DFT results

crystal; system; theory; mean bond length from Y to F [Å]; mean bond length from Y to water [Å]; number of hydrogen bonds donated to the outer waters; number of hydrogen bonds accepted from the outer waters
[YF5(H2O)]²⁻ in aqueous solution; octahedral, S = 0; B3LYP-D4/C-PCM with 12 explicit outer waters; 2.192; 2.470; 2; 11